Computed values

At the r2SCAN level, F on C's site next to Mg on Si's site in 4H-SiC in P63mc (4H polytype, charge -1, on the C site with 4 Si at 1.89 Å and the Si site with 4 C at 1.89 to 1.90 Å, atom: C with 3 Si at 1.81 to 1.82 Å and 1 Mg at 2.06 Å, 2.1 Å from the defect) shows a ground-state partial charge on carbon from Bader analysis of -2.75 e and a change in C Bader charge relative to the perfect crystal of -0.02 e.